Computed values

Q: What does r²SCAN+rVV10 give for Cd_In in La3InO6 (space group Cmc21) (1 of 4 replaced)?
A: The substitution energy is 2.88 eV.

Q: What does DFT-HSE06 give for YScRuAg (space group P4mm)?
A: The density of states within about 0.2 eV of the Fermi level is 0.417 states/eV per atom.

Q: What does DFT-HSE06 give for Si_Cu in Cu2ZnSnSe4 (space group I-42m) (dopant: Si, 12.5%)?
A: The calculated gap between filled and empty levels is 0.000 eV.

Task: estimate the optB88-vdW result for the (110) facet of inverse Heusler Fe2CoSi (space group F-43m) (thickness t = 7.8 Å).
Answer: work function 4.83 eV

Q: What does PET-OMat-S (machine-learned potential) give for VNi6Ge6 (space group P6/mmm)?
A: The bulk modulus is 145 GPa.

Q: What does DFT-r2SCAN give for the (11-20) facet of Cd4SnS3Te2 (space group R3m) (thickness t = 8.3 Å)?
A: The mean distance to the nearest neighbour is 2.562 Å, the distance between the film's outermost nuclei is 9.843 Å and the shortest distance between two atoms is 2.453 Å.

Q: What does DFT-PBEsol give for the (110) facet of MgAl2GeO6 (space group C2/c) (thickness t = 12.5 Å)?
A: The electron affinity is 4.46 eV.

Task: estimate the DFT (LDA) result for Ca2Pb3As3O12Br (space group P63/m).
Answer: hole mass (harmonic mean over directions) 1.192 m_e

Q: What does r²SCAN+D3(BJ) give for Sb3AsSe6 (space group P21/m) (remark: doubtful: the gap is so narrow that the bands may be crossed or inverted)?
A: The calculated smallest direct gap is 0.321 eV.

Task: estimate the HISS+SOC result for Nb2WCrC2 (space group P4mm).
Answer: density of states within about 0.4 eV of the Fermi level 0.397 states/eV per atom

Task: estimate the DFT-PBEsol result for neutral V_Pt in Sr2CaPt6PdB2 (space group P-1) (pure-element reservoirs, 36-atom supercell).
Answer: formation energy 2.43 eV

Q: What does DFT-PBEsol give for the (010) facet of Pd5Te (space group Cmmm) (thickness t = 11.5 Å)?
A: The work function is 4.88 eV.

Q: What does BEEF-vdW give for a slab cut parallel to the (100) plane of Co2Pd2Ni5 (≈10-Å-thick layer with the outermost Co substituted by Pt, indices in the ordered crystal's lattice basis)?
A: The work function is 5.30 eV.

Q: What does DFT-r2SCAN give for the (110) facet of Zr8Sn (space group I4/mmm) (thickness t = 13.6 Å)?
A: The density of states within about 0.2 eV of the Fermi level is 1.549 states/eV per atom.

Task: estimate the rev-vdW-DF2 result for a nanosheet of FePbO3 (space group R-3) (layer number N = 1).
Answer: net magnetic moment 0.40 μB per atom

Task: estimate the DFT-PBEsol result for Ge substituting for As (site 1 of 2) in La5As4Sb (space group Immm) (1 in 12) (remark: doubtful: it relaxed to a cell whose proportions differ from the given one's by over 8%).
Answer: substitution energy 2.01 eV